{"compound": "In₃BiSe", "space_group": "P2₁/m, monoclinic", "method": "DFT (PBEsol)", "atomic volume [A^3/atom]": 29.0}
{"compound": "Rb₂Cu₂ZrS₄(010) surface", "space_group": "C2/m, monoclinic", "system": "7.6 Å film", "method": "DFT (PBEsol)", "calculated E_g [eV]": 1.43}
{"compound": "CuPt-ordered InP₀.₅As₀.₅(112̄0) surface", "system": "6.3 Å film", "method": "DFT (r2SCAN)", "mean distance to the closest neighbouring atom [angstrom]": 2.561, "vertical distance between the film's topmost and bottommost nuclei [angstrom]": 4.833, "shortest nearest-neighbor distance [angstrom]": 2.516}
{"compound": "Ge₅Si", "space_group": "P1̄, triclinic", "system": "point defect Al_Ge (site 5 of 5), 1 in 20", "method": "hybrid DFT (HSE06)", "remark": "doubtful: it includes the strain energy of another functional's geometry", "ΔE_sub [eV]": 0.63}
{"compound": "SrAl₂Te₄", "space_group": "Cccm, orthorhombic", "system": "point defect Si_Al, 1 in 8", "method": "hybrid DFT (HSE06)", "ΔE_sub [eV]": 2.21}
{"compound": "Zr₄NbAu₃", "space_group": "P4/mmm, tetragonal", "system": "point defect Pd_Au (8-fold site), 1 in 12", "method": "PET-MAD-S 1.6 (machine-learned potential)", "ΔE_sub [eV]": -0.16}
{"compound": "EuHg₃", "space_group": "P6₃/mmc, hexagonal", "method": "DFT (r2SCAN)", "remark": "not the ground state", "ΔE_f [eV atom⁻¹]": -0.49}
{"compound": "Fe₄PtNi", "space_group": "Pmmm, orthorhombic", "method": "DFT (PBEsol)", "remark": "without LO-TO splitting", "highest phonon wavenumber at q = 0 (without LO–TO splitting) [cm^-1]": 278}
{"compound": "LaY₃Ni₄O₁₀", "space_group": "Pm, monoclinic", "method": "hybrid DFT (HSE06)", "average distance between La and its 8 nearest neighbours [angstrom]": 2.480, "average distance between Y and its 8 nearest neighbours [angstrom]": 2.407}
{"compound": "tetragonal spinel GeCu₂O₄", "system": "point defect Ru_Cu, 1 in 8", "method": "DFT (r2SCAN)", "a-axis length [angstrom]": 5.623, "cell length c [angstrom]": 9.741, "mean dopant–neighbour distance over the 4 closest atoms [angstrom]": 2.003, "atomic volume change ΔΩ/Ω_0 [%]": 1.529}
{"compound": "2H-VSe₂", "method": "HSE03", "net magnetic moment μ [Bohr magnetons per atom]": 0.33}
{"compound": "Mg₂Y₂Cu(110) surface", "space_group": "Ibam, orthorhombic", "system": "11.5 Å film", "method": "hybrid DFT (HSE06)", "work function φ [eV]": 3.37}
{"compound": "La2Cu2O5", "space_group": "Pbam", "system": "Zr substituting for Cu, 1 in 8", "method": "DFT (r2SCAN)", "remark": "doubtful", "ΔE_sub [eV]": -6.22}
{"compound": "kotulskite (PdTe)", "space_group": "P6₃/mmc, hexagonal", "system": "(112̄0) facet, 6.2 Å film", "method": "HSE12s", "remark": "doubtful", "work function φ [eV]": 4.87}
{"compound": "Zr4NiSn", "space_group": "P4/mcc", "system": "Pb substituting for Sn, 1 in 4", "method": "DFT (PBEsol)", "DOS near E_F (about ±0.4 eV) [states/eV per atom]": 1.183}
{"compound": "La₃PAs₂(001) surface", "space_group": "Immm, orthorhombic", "system": "12.9 Å film", "method": "DFT (r2SCAN)", "remark": "doubtful: the gap is so narrow that the bands may be crossed or inverted", "calculated E_g^dir [eV]": 0.402}